Calculated properties

[HSE06 on r2SCAN geometries] amorphous Ga-Zn-O with Ga:Zn = 5:1, O atom (bonded to 3 Ga and 1 Zn; 3.03 Å from the defect) at interstitial H (charge -1; as a hydroxyl; nearest metals Ga at 2.4 Å, Ga at 2.6 Å, Zn at 2.7 Å, Ga at 3.0 Å and Ga at 3.2 Å) (remark: such values missed their lab check; a learned potential made the glass; metals trap two of the electrons; includes a lasting rearrangement of the glass): nuclear quadrupole coupling constant C_Q of ¹⁷O = -3.56 MHz